Calculated properties

| compound | symmetry | lab value | theory | result |
|---|---|---|---|---|
| Sr2BeN2 | I4/mmm | - | r2SCAN meta-GGA | mass density 4.09 g cm⁻³; decomposition energy (negative if stable) -32 meV per atom; E_coh 4.38 eV/atom |
| TcFe2NiO6 | R3, #146 | - | r2SCAN+U | mass density 5.86 g cm⁻³; decomposition energy (negative if stable) 32 meV per atom |
| CoBC4N4 | P42/mcm, #132 | - | r2SCAN meta-GGA | mass density 2.14 g cm⁻³; decomposition energy (negative if stable) 415 meV per atom; E_coh 5.92 eV/atom |
| Be3LiNa2As3 | C2, #5 | - | r2SCAN+rVV10 | mass density 3.17 g cm⁻³; decomposition energy (negative if stable) 33 meV per atom; E_coh 3.26 eV/atom |
| Mo2LiN3 | P63/mmc, #194 | - | r2SCAN meta-GGA | mass density 6.96 g cm⁻³; E_coh 5.30 eV/atom; density of states at the Fermi level 0.21 per eV per atom |
| Ba3SrI4F4 | P4mm | - | r2SCAN meta-GGA | mass density 5.20 g cm⁻³; E_coh 4.54 eV/atom |
| Sr2BN2Cl | R-3m | Sr2BN2Cl (orthorhombic): density 3.501 g/cm³ (X-ray density) | GGA-PBE | mass density 3.27 g cm⁻³; decomposition energy (negative if stable) -50 meV per atom; E_coh 5.07 eV/atom |
| MoTa2SnS6 | P6322, #182 | - | r2SCAN+rVV10 | mass density 6.26 g cm⁻³; decomposition energy (negative if stable) -8 meV per atom; E_coh 5.53 eV/atom |
| TcNiO3 | R-3, #148 | - | r2SCAN+U | mass density 6.51 g cm⁻³; decomposition energy (negative if stable) 28 meV per atom |
| VCr2N3 | R-3m, #166 | - | GGA-PBE | mass density 6.59 g cm⁻³; decomposition energy (negative if stable) 100 meV per atom; E_coh 5.54 eV/atom; density of states at the Fermi level 0.66 per eV per atom |
| sulfurous dichloride | P-1, #2 | - | rev-vdW-DF2 | mass density 2.06 g cm⁻³ |
| Y2LaN3 | I4/mmm, #139 | - | r2SCAN meta-GGA | mass density 6.17 g cm⁻³; decomposition energy (negative if stable) 66 meV per atom; E_coh 6.17 eV/atom |